First-principles data

We ran r2SCAN meta-GGA on an Co atom inserted into amorphous Al2SiO5 (charge +2, mean over cells' lowest sites) (remark: a learned potential made the glass) and found that its QTAIM charge of Co is 1.39 e and its N↑ − N↓ is 3 μ_B.
When an extra Co atom in amorphous Ta2O5 (charge +3, mean over cells' lowest sites) is calculated with r2SCAN meta-GGA (remark: a learned potential made the glass), the QTAIM charge of Co is 1.63 e and the N↑ − N↓ is 3.3 μ_B.
When a surface Co atom (bonded to 9 Co, and to W of the adsorbate; 0.2 Å below the adsorbate-free surface's top heavy atom) beside reacted WCl6 (split into Cl4W (on Co) and 2 × Cl (on Co)) on bare Co(0001) surface (coverage 1.19 per nm²) is calculated with r2SCAN on r2SCAN+rVV10 geometries (remark: other products may be lower), the ground-state QTAIM charge of Co is -0.32 e, the final-state Bader charge of Co, including the core-hole charge is -0.35 e, the Co atomic spin moment (ground state) is 1.22 μ_B and the Co local spin moment in the core-ionized state is 0.12 μ_B.
We ran r2SCAN on r2SCAN+rVV10 geometries on a Co atom (in C11H10Co2O5; bonded to 5 C and Co, and to W of the surface) of the adsorbed product of the step CCTBA → CO* + C11H10Co2O5* (CCTBA dissociates at its Co-C bond) on bare W(110) surface (coverage 0.88 per nm²) (remark: the product may have lower forms) and found that its ground-state QTAIM charge of Co is 0.42 e, its final-state Bader charge of Co, including the core-hole charge is 0.30 e and its adsorbate's uptake of Bader electrons in response to core ionisation (overstates the charge transfer) is 0.99.